Calculated properties

crystal; functional; result
reaction Ti(C2H4)CpCl2* → TiCpCl2* + C2H4* on Al-terminated γ-TiAl(110); rev-vdW-DF2; "stretched Ti-C bond length in the TS geometry (bond breaking) 2.91 angstrom; transition-state imaginary-mode wavenumber with immobile slab atoms, sign dropped 73 cm⁻¹; total net Bader charge of the adsorbed species in the TS geometry -0.79 e; ZPE difference between transition state and initial state 0.05 eV"
Ti(C2H4)F3* → TiF3* + C2H4* on Al-terminated Al3Ti(110); rev-vdW-DF2; "stretched Ti-C bond length in the TS geometry (bond breaking) 3.86 angstrom; transition-state imaginary-mode wavenumber with immobile slab atoms, sign dropped 54 cm⁻¹; ZPE difference between transition state and initial state -0.03 eV"
reaction Ti(CH3)(NH)Cl3* + H* → Ti(NH)Cl3* + CH4* on the N/Ti-terminated TiN(100) surface; rev-vdW-DF2; "stretched Ti-C bond length in the TS geometry (bond breaking) 2.55 angstrom; dTS(C-H), forming bond 1.52 angstrom; transition-state imaginary-mode wavenumber with immobile slab atoms, sign dropped 1390 cm⁻¹; total net Bader charge of the adsorbed species in the TS geometry -1.00 e; ZPE difference between transition state and initial state 0.05 eV"